DFT results

CePd2Ga3 (P6/mmm) / r2SCAN+rVV10 / ΔH_f: -0.77 eV/atom
triclinic Ga4Ge3O12 (#2) / r2SCAN+rVV10 / ΔH_f: -1.91 eV/atom
orthorhombic BaSbF5 (#57) / r2SCAN / ΔH_f: -3.27 eV/atom
rhombohedral Zr5Al2N3 (#166) / r2SCAN / ΔH_f: -1.35 eV/atom
triclinic Cu5Ba10O17 (#2) / r2SCAN / ΔH_f: -2.09 eV/atom
orthorhombic Ti2CaSrO6 (#63) / r2SCAN / ΔH_f: -3.44 eV/atom
MnPd3Zn12 (P4/mmm) / PBEsol / ΔH_f: -0.26 eV/atom
triclinic WHfO4 (#2) / r2SCAN / ΔH_f: -2.84 eV/atom